First-principles data

gaseous HfH2, name: hafnium dihydride; r2SCAN-D4//ωB97X-D3(BJ) (remark: not checked against measurements); first vertical ionization energy: 7.36 eV; adiabatic IP: 7.07 eV; electron affinity (vertical): 0.60 eV; AEA: 0.63 eV; anion VDE: 0.75 eV